{"compound": "FeCoIn", "space_group": "No. 194", "method": "r²SCAN", "N(E) within ~0.2 eV of E_F [states/eV per atom]": 0.784, "DOS spin polarization near E_F [%]": -60.70, "maximum local spin moment [Bohr magnetons]": 2.965}
{"compound": "YRu₃Si₂", "space_group": "No. 191", "system": "(101̄0) in-plane biaxial strain of +2%", "method": "PET-MAD-S 1.6 (machine-learned potential)", "mean atomic volume [Å3/atom]": 16.2}